Calculated properties

When the gas-phase dissociative ionization e⁻ + Nb(OMe) → Nb⁺ + OCH3 + 2 e⁻ is calculated with B2GP-PLYP-D3(BJ)//ωB97X-D3(BJ) (remark: not checked against measurements; an atom's spin-orbit lowering may be too small), the thermochemical threshold energy at 0 K is 10.98 eV.
When the aqueous cleavage of the Si-O bond of Si(OH)3-OAl(OH)3⁻ (a cluster model of a silicate of Al) by OH⁻ (3 further explicit waters, etchant at 1 mol/L, associative path) is calculated with ωB97M-V/SMD//B3LYP-D4 (remark: this method missed its lab check; continuum solvation is poor at so high a charge; the metal has fewer neighbors than in many solids, so may react far more easily than its film; the metal may hold too few waters; forms with a further bridge, which can be much lower, were left out), the Gibbs energy barrier at 25 °C (largest rise from the reactants or any minimum reached first) is 74.5 kJ/mol and the log10 of the Eyring rate per bond in s⁻¹ (25 °C, 1 mol/L of etchant) is -0.3.
We ran r²SCAN+rVV10 on a loss peak (mostly the Si-H stretch of SiH bonded to three C) in the infrared difference spectrum (after less before, reacting groups only, field normal to the surface, 20 cm-1 line width) of the step H* + H* → H2(g) (at two neighbouring atoms of a step's edge (Si-H and Si-H); with very narrow terraces) on stepped 4H-SiC(000-1) (bilayer steps, H-covered) (A_cell = 2.6 nm²) (remark: not checked against measurements; the product may have lower forms) and found that its infrared intensity lost (per cell, as that of one line of the same height) is 12 km/mol.
When the SiH2Br + I⁺ + 2e⁻ channel in the electron ionization of gas-phase SiH2BrI is calculated with ωB97M-V//ωB97X-D3(BJ) (remark: not checked against measurements), the thermochemical threshold energy at 0 K is 13.42 eV.
We ran CCSD(T)//ωB97X-D3(BJ) on the dipolar dissociation (DD) channel e⁻ + InOBr → O⁻ + [InBr]⁺ + e⁻ (gas phase) (remark: not checked against measurements) and found that its thermochemical threshold energy at 0 K is 10.16 eV.
We ran r²SCAN+rVV10 on the reaction MoF6 → MoF4* + F* + F* (in which further bonds part too) on bare tungsten(110) (slab cell with a surface area of 1.13 nm²) (remark: a structure isn't fully relaxed; other bonds change too; the saddle may be that of another motion) and found that its Bader charge of the reacting W atom at the transition state is 0.21 e, its Bader charge of the reacting Mo atom at the transition state is 2.17 e and its Bader charge of the reacting F atom at the transition state is -0.74 e.
When an O atom (of a hydroxyl; neighbours In at 2.21 Å (which has 6 O), In at 2.25 Å (5 O); H at 0.977 Å; 0.98 Å from the defect) at interstitial H (charge +1; as a hydroxyl; nearest metals Ga at 2.4 Å, In at 2.6 Å, In at 2.7 Å, In at 2.9 Å and In at 3.0 Å) in amorphous mixed oxide of indium, gallium and zinc in the atomic proportions 1:2:1 (broadened by 1 eV, energy scale aligned to the experimental peak of ZnO) is calculated with r²SCAN with half a core hole (remark: such values missed their lab check; a learned potential made the glass), the onset of the O K-edge absorption (where the cross-section reaches 0.25 Mb) is 533.16 eV, the centroid of the O K-edge absorption (over 528 to 548 eV) is 539.74 eV, the peak energy of the O K-edge absorption (1st of 3 peaks) is 534.7 eV, the peak energy of the O K-edge absorption (2nd of 3 peaks) is 536.5 eV and the peak energy of the O K-edge absorption (3rd of 3 peaks) is 539.6 eV.
We ran binary-encounter-Bethe (BEB) theory on Hartree-Fock orbitals with an ωB97M-V threshold on gaseous CoOBr (name: bromooxocobalt) (remark: not checked against measurements; its ionization threshold is unsure; Hartree-Fock's electronic state may differ from DFT's) and found that its total electron-impact ionization cross section at 100 eV is 7.77 Å², its total electron-impact ionization cross section at 200 eV is 6.44 Å², its total electron-impact ionization cross section at 500 eV is 4.03 Å² and its total electron-impact ionization cross section at 1000 eV is 2.53 Å².